Relaxed structures from a DFT study of Cd on Si's site at the 90° Shockley partial in Si (Fd-3m)

They can include metastable forms and reference structures, such as a clean host or a free molecule. Learned potentials proposed many of the starting structures, and made any amorphous part.

The defect in the dipole's cell (CdSi575, charge +2), relaxed in r2SCAN:
576
Lattice="18.8602 -18.9094 0.0129 21.0645 18.9094 -0.0214 0 0 15.3992" pbc="T T T"
Si 19.628 -16.148 0.016
Si 21.821 -15.347 0.018
Si 15.045 -13.014 0.012
Si 21.729 -12.986 0.012
Si 17.27 -12.214 0.014
Si 23.918 -12.158 0.01
Si 10.544 -9.861 0.019
Si 17.251 -9.844 0.011
Si 23.899 -9.812 0.007
Si 19.478 -9.057 0.009
Si 19.52 -6.692 0.01
Si 26.14 -6.684 0.001
Si 8.262 -5.88 0.011
Si 15.069 -5.899 0.005
Si 21.75 -5.9 0.006
Si 28.355 -5.914 0.023
Si 34.842 -3.69 0.017
Si 28.422 -3.563 0.039
Si 15.17 -3.533 0.004
Si 21.867 -3.538 0.006
Si 3.684 -2.753 0.02
Si 17.444 -2.76 0.003
Si 24.105 -2.743 -0.003
Si 17.743 -0.41 0.012
Si 1.08 0.398 0.028
Si 20.259 2.745 0.006
Si 33.961 2.665 -0.002
Si 7.334 2.791 0.001
Si 13.74 2.89 0.017
Si 22.505 3.543 0.005
Si 36.181 3.524 -0.003
Si 15.95 3.6 0.006
Si 16.013 5.936 0.01
Si 22.616 5.905 0.005
Si 29.33 5.887 0.048
Si 31.592 6.648 0.005
Si 18.225 6.7 0.003
Si 24.857 6.685 0.008
Si 18.253 9.047 0.007
Si 11.64 9.063 -0.01
Si 24.892 9.054 0.005
Si 13.847 9.825 0.023
Si 20.459 9.844 0
Si 27.125 9.842 0.016
Si 20.428 12.203 -0.002
Si 27.104 12.216 0.002
Si 16.038 12.897 0.002
Si 22.636 12.995 -0.004
Si 22.538 15.357 -0.007
Si 18.119 16.127 -0.008
Si 3.344 -0.394 0.08
Si 7.628 0.428 0.072
Si 29.274 3.513 0.073
Si 13.827 12.159 0.057
Si 30.628 -2.793 0.176
Si 13.347 0.608 0.263
Si 31.237 -0.592 0.886
Si 11.133 0.614 1.256
Si 11.722 -3.425 1.806
Si 33.427 -0.638 1.757
Si 10.573 2.865 1.759
Si 16.3 -16.151 1.935
Si 18.507 -15.349 1.94
Si 18.407 -12.989 1.935
Si 25.017 -12.956 1.921
Si 13.883 -12.261 1.936
Si 20.618 -12.2 1.934
Si 13.886 -9.866 1.929
Si 20.591 -9.84 1.931
Si 27.185 -9.815 1.907
Si 16.125 -9.066 1.938
Si 29.405 -9.091 1.926
Si 9.428 -9.034 1.945
Si 22.801 -9.041 1.932
Si 29.407 -6.77 1.934
Si 16.166 -6.689 1.94
Si 22.837 -6.688 1.931
Si 9.437 -6.632 1.931
Si 18.413 -5.91 1.935
Si 25.053 -5.904 1.924
Si 11.689 -5.823 1.869
Si 4.836 -3.528 1.949
Si 18.524 -3.544 1.939
Si 25.151 -3.55 1.927
Si 20.776 -2.753 1.926
Si 14.059 -2.704 1.908
Si 21.057 -0.4 1.91
Si 27.632 -0.421 1.887
Si 23.33 0.392 1.857
Si 37.698 0.398 1.909
Si 23.613 2.745 1.922
Si 4.068 2.763 1.933
Si 16.964 2.75 1.936
Si 32.711 3.37 1.927
Si 19.189 3.538 1.932
Si 25.897 3.501 1.923
Si 6.223 3.609 1.904
Si 12.708 3.727 1.92
Si 32.708 5.792 1.92
Si 19.297 5.895 1.93
Si 25.98 5.881 1.926
Si 12.73 6.034 1.931
Si 14.946 6.735 1.933
Si 21.519 6.694 1.928
Si 8.338 6.77 1.861
Si 14.953 9.063 1.945
Si 21.558 9.057 1.928
Si 28.257 9.06 1.948
Si 17.16 9.826 1.935
Si 23.78 9.85 1.927
Si 17.131 12.165 1.94
Si 23.759 12.216 1.925
Si 19.318 12.983 1.925
Si 25.982 13.016 1.927
Si 19.218 15.337 1.92
Si 21.405 16.144 1.917
Si 21.074 18.503 1.92
Si 31.602 -6.006 2.021
Si 33.781 -2.935 1.951
Si 27.368 -2.776 1.957
Si 7.062 -2.704 1.956
Si 14.529 -0.376 2.009
Si 4.476 0.416 1.999
Si 16.746 0.395 1.959
Si 30.359 2.658 2.024
Si 28.23 6.672 1.979
Si 31.588 -3.678 2.098
Si 6.788 -0.338 2.106
Si 29.806 0.355 2.403
Si 11.234 -0.343 3.462
Si 34.314 0.344 3.726
Si 9.465 3.683 3.695
Si 26.087 -9.067 3.838
Si 12.773 -9.032 3.846
Si 26.095 -6.737 3.85
Si 12.792 -6.633 3.824
Si 24.079 -2.755 3.846
Si 10.663 -2.649 3.754
Si 24.299 -0.398 3.822
Si 36.602 -0.417 3.807
Si 1.095 0.406 3.846
Si 26.517 0.375 3.773
Si 33.978 2.704 3.828
Si 13.68 2.779 3.827
Si 22.513 3.54 3.844
Si 36.202 3.533 3.835
Si 22.625 5.907 3.849
Si 9.444 6.008 3.764
Si 24.867 6.693 3.844
Si 24.909 9.07 3.847
Si 20.42 12.193 3.849
Si 22.627 12.987 3.847
Si 22.523 15.347 3.842
Si 18.122 16.14 3.846
Si 19.631 -16.144 3.866
Si 21.824 -15.344 3.868
Si 15.054 -13.01 3.857
Si 21.722 -12.99 3.86
Si 17.278 -12.215 3.86
Si 23.919 -12.194 3.855
Si 10.544 -9.869 3.862
Si 17.256 -9.848 3.858
Si 23.886 -9.848 3.854
Si 19.481 -9.062 3.856
Si 19.52 -6.699 3.856
Si 28.311 -6.032 3.853
Si 15.054 -5.873 3.863
Si 21.745 -5.905 3.853
Si 8.325 -5.799 3.865
Si 28.336 -3.724 3.866
Si 34.838 -3.637 3.898
Si 15.13 -3.496 3.869
Si 21.854 -3.547 3.85
Si 8.314 -3.385 3.854
Si 3.661 -2.76 3.864
Si 17.423 -2.747 3.864
Si 3.329 -0.4 3.868
Si 17.724 -0.397 3.919
Si 13.431 0.422 3.902
Si 19.993 0.39 3.865
Si 20.268 2.744 3.854
Si 26.981 2.707 3.877
Si 7.289 2.894 3.856
Si 15.897 3.547 3.855
Si 29.345 5.84 3.916
Si 15.99 5.899 3.858
Si 31.601 6.636 3.853
Si 18.208 6.674 3.854
Si 11.639 6.771 3.852
Si 18.244 9.024 3.855
Si 11.637 9.091 3.858
Si 13.858 9.812 3.877
Si 20.448 9.833 3.852
Si 27.143 9.883 3.861
Si 13.847 12.135 3.91
Si 27.146 12.27 3.85
Si 16.034 12.934 3.872
Si 30.468 -2.853 4.028
Si 29.314 3.443 3.973
Si 7.7 0.604 4.121
Si 29.883 -0.611 4.581
Si 9.904 0.605 5.122
Si 27.671 -0.609 5.54
Si 10.441 2.85 5.627
Si 11.713 -3.436 5.739
Si 33.427 -0.436 5.724
Si 37.716 0.399 5.722
Si 8.352 6.748 5.714
Si 16.289 -16.153 5.789
Si 18.5 -15.356 5.793
Si 18.401 -12.995 5.789
Si 25.014 -12.943 5.795
Si 13.932 -12.207 5.783
Si 20.612 -12.209 5.788
Si 20.58 -9.85 5.785
Si 13.91 -9.83 5.77
Si 27.191 -9.827 5.76
Si 16.145 -9.05 5.781
Si 22.789 -9.061 5.778
Si 29.399 -9.065 5.793
Si 9.428 -9.044 5.789
Si 16.179 -6.682 5.778
Si 22.815 -6.712 5.781
Si 29.399 -6.742 5.8
Si 9.436 -6.643 5.786
Si 31.606 -6.003 5.839
Si 18.423 -5.909 5.78
Si 25.026 -5.944 5.774
Si 11.683 -5.832 5.763
Si 25.088 -3.607 5.778
Si 4.82 -3.538 5.782
Si 18.535 -3.548 5.779
Si 27.294 -2.896 5.769
Si 20.783 -2.754 5.777
Si 33.711 -2.802 5.784
Si 7.034 -2.704 5.771
Si 14.021 -2.699 5.818
Si 21.06 -0.401 5.786
Si 4.314 0.41 5.823
Si 16.591 0.4 5.846
Si 23.291 0.406 5.763
Si 16.949 2.744 5.784
Si 4.068 2.775 5.783
Si 23.593 2.758 5.778
Si 19.183 3.527 5.775
Si 25.863 3.537 5.774
Si 32.853 3.511 5.786
Si 6.231 3.63 5.8
Si 12.655 3.58 5.754
Si 12.699 5.925 5.763
Si 19.295 5.887 5.777
Si 25.966 5.905 5.777
Si 32.776 5.884 5.774
Si 14.914 6.687 5.783
Si 21.518 6.686 5.773
Si 28.218 6.685 5.805
Si 14.939 9.025 5.797
Si 21.557 9.05 5.774
Si 28.253 9.067 5.786
Si 17.15 9.799 5.779
Si 23.78 9.839 5.772
Si 17.133 12.14 5.778
Si 23.755 12.207 5.769
Si 19.316 12.981 5.773
Si 25.973 13.008 5.771
Si 19.226 15.341 5.77
Si 21.415 16.147 5.77
Si 21.112 18.513 5.753
Si 31.582 -3.68 5.891
Si 6.524 -0.371 5.883
Si 14.268 -0.338 5.947
Si 30.626 2.692 5.881
Si 31.247 0.385 6.168
Si 9.812 -0.374 7.309
Si 26.732 0.348 7.525
Si 10.413 -2.68 7.596
Si 24.431 -0.402 7.634
Si 34.515 0.366 7.618
Si 9.461 3.674 7.587
Si 9.435 5.997 7.642
Si 19.627 -16.147 7.722
Si 21.821 -15.348 7.721
Si 15.058 -12.997 7.715
Si 21.727 -12.988 7.714
Si 17.281 -12.205 7.717
Si 23.916 -12.161 7.711
Si 10.546 -9.862 7.716
Si 17.255 -9.837 7.713
Si 23.894 -9.817 7.708
Si 12.782 -9.053 7.698
Si 19.481 -9.054 7.711
Si 26.104 -9.037 7.684
Si 12.814 -6.668 7.675
Si 19.518 -6.691 7.712
Si 26.129 -6.695 7.7
Si 8.263 -5.879 7.709
Si 15.07 -5.899 7.706
Si 21.745 -5.902 7.707
Si 28.343 -5.93 7.72
Si 28.389 -3.584 7.726
Si 34.819 -3.644 7.679
Si 8.189 -3.506 7.698
Si 15.171 -3.532 7.705
Si 21.856 -3.54 7.71
Si 3.687 -2.751 7.723
Si 17.445 -2.76 7.706
Si 24.088 -2.75 7.7
Si 17.743 -0.41 7.716
Si 36.725 -0.414 7.666
Si 1.087 0.4 7.737
Si 19.982 0.391 7.698
Si 20.255 2.743 7.705
Si 27.009 2.708 7.66
Si 34.002 2.702 7.717
Si 7.333 2.791 7.701
Si 13.74 2.89 7.716
Si 22.499 3.543 7.701
Si 29.316 3.457 7.726
Si 36.214 3.545 7.707
Si 15.949 3.599 7.707
Si 16.013 5.934 7.71
Si 22.614 5.905 7.703
Si 29.349 5.852 7.711
Si 31.602 6.646 7.698
Si 11.642 6.739 7.682
Si 18.227 6.694 7.702
Si 24.854 6.687 7.701
Si 18.255 9.039 7.703
Si 11.641 9.061 7.69
Si 24.891 9.056 7.701
Si 13.852 9.815 7.72
Si 20.459 9.843 7.699
Si 27.122 9.85 7.707
Si 13.835 12.145 7.747
Si 20.43 12.202 7.698
Si 27.103 12.222 7.698
Si 16.03 12.928 7.686
Si 22.638 12.996 7.697
Si 22.542 15.357 7.695
Si 18.114 16.131 7.688
Si 30.604 -2.856 7.848
Si 3.348 -0.392 7.785
Si 7.628 0.429 7.772
Si 13.349 0.607 7.963
Si 31.157 -0.61 8.329
Si 11.134 0.613 8.955
Si 33.343 -0.623 9.375
Si 11.722 -3.425 9.506
Si 27.588 -0.416 9.547
Si 10.573 2.864 9.459
Si 16.301 -16.151 9.649
Si 18.508 -15.349 9.648
Si 18.407 -12.989 9.64
Si 25.017 -12.956 9.623
Si 13.884 -12.258 9.639
Si 20.618 -12.2 9.637
Si 13.886 -9.864 9.63
Si 20.591 -9.84 9.633
Si 27.184 -9.817 9.607
Si 16.126 -9.066 9.639
Si 29.404 -9.095 9.625
Si 9.429 -9.035 9.641
Si 22.801 -9.041 9.633
Si 29.404 -6.774 9.631
Si 16.166 -6.688 9.642
Si 22.836 -6.688 9.632
Si 9.437 -6.632 9.63
Si 18.413 -5.91 9.638
Si 25.052 -5.904 9.624
Si 11.689 -5.824 9.569
Si 25.15 -3.55 9.627
Si 18.523 -3.544 9.643
Si 33.761 -2.914 9.62
Si 20.775 -2.753 9.633
Si 14.059 -2.704 9.609
Si 21.056 -0.4 9.621
Si 23.328 0.392 9.574
Si 37.702 0.398 9.62
Si 23.609 2.746 9.614
Si 4.069 2.764 9.635
Si 16.964 2.75 9.637
Si 32.716 3.38 9.632
Si 19.189 3.537 9.633
Si 25.89 3.506 9.602
Si 6.224 3.609 9.605
Si 12.708 3.726 9.62
Si 32.709 5.799 9.622
Si 19.298 5.893 9.63
Si 25.977 5.884 9.615
Si 12.73 6.033 9.631
Si 14.946 6.734 9.635
Si 21.519 6.693 9.627
Si 28.229 6.671 9.636
Si 8.338 6.768 9.562
Si 14.952 9.062 9.647
Si 21.558 9.056 9.627
Si 28.257 9.06 9.626
Si 17.16 9.824 9.623
Si 23.781 9.849 9.625
Si 17.13 12.163 9.615
Si 23.76 12.215 9.625
Si 19.317 12.982 9.622
Si 25.982 13.015 9.627
Si 19.217 15.337 9.613
Si 21.404 16.143 9.616
Si 21.077 18.503 9.628
Si 31.605 -6.032 9.708
Si 4.837 -3.528 9.65
Si 27.367 -2.775 9.651
Si 7.063 -2.704 9.657
Si 14.53 -0.376 9.711
Si 4.48 0.416 9.703
Si 16.748 0.395 9.663
Si 30.356 2.685 9.71
Si 31.593 -3.713 9.763
Si 6.791 -0.339 9.808
Si 29.774 0.378 9.894
Si 11.233 -0.343 11.162
Si 34.224 0.299 11.408
Si 9.466 3.682 11.395
Si 26.094 -9.057 11.538
Si 12.771 -9.032 11.547
Si 26.108 -6.723 11.549
Si 12.792 -6.633 11.525
Si 34.846 -3.671 11.546
Si 24.093 -2.752 11.55
Si 10.662 -2.65 11.454
Si 24.333 -0.397 11.531
Si 36.556 -0.427 11.491
Si 1.099 0.405 11.55
Si 26.563 0.382 11.48
Si 33.935 2.672 11.548
Si 13.681 2.779 11.527
Si 22.516 3.541 11.543
Si 36.17 3.512 11.542
Si 22.627 5.906 11.548
Si 9.444 6.007 11.465
Si 24.869 6.692 11.542
Si 24.91 9.068 11.546
Si 20.419 12.191 11.548
Si 27.148 12.262 11.547
Si 16.036 12.91 11.547
Si 22.626 12.986 11.546
Si 22.521 15.345 11.541
Si 18.117 16.137 11.537
Si 19.635 -16.144 11.57
Si 21.826 -15.342 11.57
Si 15.04 -13.026 11.56
Si 21.726 -12.987 11.562
Si 17.267 -12.223 11.562
Si 23.922 -12.189 11.557
Si 10.543 -9.867 11.563
Si 17.252 -9.854 11.559
Si 23.891 -9.841 11.555
Si 19.479 -9.064 11.558
Si 19.522 -6.7 11.557
Si 28.326 -6.014 11.552
Si 15.053 -5.873 11.564
Si 21.748 -5.903 11.556
Si 8.325 -5.801 11.564
Si 28.37 -3.697 11.559
Si 15.13 -3.496 11.571
Si 21.863 -3.545 11.555
Si 8.314 -3.387 11.555
Si 3.66 -2.762 11.565
Si 17.423 -2.747 11.567
Si 3.331 -0.402 11.571
Si 17.726 -0.397 11.624
Si 13.43 0.422 11.602
Si 19.997 0.391 11.575
Si 20.27 2.745 11.555
Si 26.959 2.729 11.561
Si 7.291 2.894 11.557
Si 15.897 3.548 11.556
Si 29.254 3.508 11.621
Si 15.99 5.9 11.56
Si 29.325 5.884 11.584
Si 31.592 6.639 11.55
Si 18.207 6.677 11.552
Si 11.639 6.77 11.552
Si 18.242 9.027 11.55
Si 11.635 9.09 11.558
Si 13.854 9.814 11.579
Si 20.448 9.832 11.551
Si 27.146 9.873 11.553
Si 13.84 12.138 11.612
Si 30.528 -2.857 11.687
Si 7.701 0.604 11.823
Si 30.002 -0.581 12.021
Si 9.905 0.605 12.823
Si 27.804 -0.58 13.219
Si 10.442 2.85 13.328
Si 11.712 -3.436 13.439
Si 33.46 -0.637 13.406
Si 37.689 0.389 13.406
Si 8.353 6.751 13.413
Si 21.095 18.509 13.444
Si 16.278 -16.162 13.486
Si 18.491 -15.36 13.491
Si 18.399 -12.998 13.489
Si 25.017 -12.941 13.495
Si 13.909 -12.226 13.483
Si 20.611 -12.207 13.487
Si 13.899 -9.844 13.47
Si 20.584 -9.847 13.485
Si 27.193 -9.823 13.46
Si 16.137 -9.059 13.481
Si 22.795 -9.053 13.478
Si 29.399 -9.06 13.491
Si 9.426 -9.044 13.49
Si 16.176 -6.688 13.478
Si 22.829 -6.701 13.481
Si 29.401 -6.736 13.501
Si 9.435 -6.644 13.486
Si 31.602 -5.984 13.545
Si 18.422 -5.911 13.48
Si 25.044 -5.924 13.475
Si 11.682 -5.832 13.463
Si 25.129 -3.582 13.478
Si 4.82 -3.544 13.481
Si 18.537 -3.55 13.479
Si 27.348 -2.859 13.47
Si 33.779 -2.925 13.48
Si 20.788 -2.753 13.478
Si 7.033 -2.706 13.47
Si 14.019 -2.699 13.518
Si 21.077 -0.402 13.49
Si 4.317 0.41 13.523
Si 16.588 0.402 13.546
Si 23.318 0.403 13.471
Si 16.951 2.745 13.484
Si 4.072 2.775 13.483
Si 23.595 2.757 13.479
Si 19.185 3.531 13.475
Si 25.86 3.54 13.478
Si 32.762 3.464 13.486
Si 6.233 3.631 13.5
Si 12.655 3.581 13.454
Si 12.699 5.925 13.463
Si 19.296 5.892 13.477
Si 25.964 5.907 13.478
Si 32.744 5.859 13.477
Si 14.912 6.69 13.484
Si 21.521 6.686 13.473
Si 28.215 6.686 13.508
Si 14.936 9.03 13.5
Si 21.558 9.049 13.474
Si 28.251 9.067 13.486
Si 17.149 9.799 13.476
Si 23.782 9.837 13.473
Si 17.131 12.139 13.472
Si 23.754 12.204 13.469
Si 19.313 12.978 13.471
Si 25.975 13 13.47
Si 19.219 15.337 13.465
Si 21.407 16.145 13.467
Si 31.587 -3.653 13.603
Si 6.525 -0.372 13.583
Si 14.265 -0.338 13.647
Si 30.428 2.809 13.554
Cd 31.186 0.455 13.99
Si 9.812 -0.375 15.009
Si 26.818 0.351 15.232
Si 10.412 -2.681 15.296
Si 24.484 -0.4 15.335
Si 34.465 0.318 15.299
Si 9.461 3.675 15.286
Si 9.436 5.998 15.341
Si 12.779 -9.053 15.397
Si 26.108 -9.028 15.384
Si 12.814 -6.668 15.374
Si 8.188 -3.507 15.398
Si 36.705 -0.421 15.354
Si 19.982 0.392 15.392
Si 27.002 2.72 15.375
Si 11.642 6.74 15.381
